Crystal	Space group	System	Functional	Theoretical band gap [eV]
ZrAu2Al(110)	Fm-3m	t_film = 4.6 Å	HSEsol	0.00
Mg2ScSn3	-	slab cut parallel to the (100) plane, approximately 9 Å in thickness, {110}-oriented in the parent tetragonal frame, zinc in place of the outermost magnesium	PBEsol	0.00